First-principles data

When the reaction O-GaMe2* + H2O → O-GaMe(OH)* + CH4 (co-reactant's ligand exchange; following O-H* + GaMe3 → O-GaMe2* + CH4; the grafted Ga is bonded to one O and one OH of the surface) on hydroxylated beta-Ga$_2$O$_3$ (010) surface with 5.8 terminal and 5.8 bridging OH groups per square nanometre (1.37 nm² cell) is calculated with RPBE//r2SCAN+rVV10 (remark: r2SCAN+rVV10 missed its lab check on barriers), the activation barrier from the adsorbed state is 0.80 eV, the saddle-point energy relative to the separated reactants is 0.73 eV and the reverse reaction barrier relative to the adsorbed product state is 1.62 eV. When a surface O atom (bonded to 5 Al; 2.2 Å below the adsorbate-free surface's top heavy atom) beside reacted ZnEt2 (split into C2H5Zn (on O) and C2H5 (on Al)) on clean α-Al$_2$O$_3$(0001) (coverage 0.73 per nm²) is calculated with r2SCAN on r2SCAN+rVV10 geometries (remark: other products may be lower), the ground-state Bader charge of O is -1.70 e and the atoms-in-molecules (AIM) charge on O with the core vacancy present and its charge counted is -0.99 e. When Rh on the Si site in beta-N$_4$Si$_3$ (net spin 2 μB at charge -1 and 3 μB at charge -2) is calculated with r2SCAN (remark: such energies were too low in their lab check), the vertical emission energy for radiative electron capture at charge state -1 is 1.35 eV, the vertical optical ionization energy, electron to the conduction band, initial charge state -2 is 2.88 eV, the classical (Franck-Condon) emission energy for radiative hole capture at charge -2 is 2.10 eV and the vertical optical transition energy for hole ionization at q = -1 is 3.64 eV. We ran PBE0-D3(BJ)//ωB97X-D3(BJ) on the gas-phase oxidative addition Ru(Me-amd)2(CO) + HCl → RuH(Me-amd)2Cl(CO) (Me-amd: N,N'-dimethylacetamidinate) (remark: the same calculation in ωB97M-V missed its lab check on transition metals' reaction enthalpies; a species has a lower, rearranged form) and found that its heat of reaction ΔH at 298 K is -64.5 kJ/mol.